Computed values

crystal; symmetry; theory; formation energy [eV/atom]
La2MnVO6; P21/c; GGA-PBE; -2.74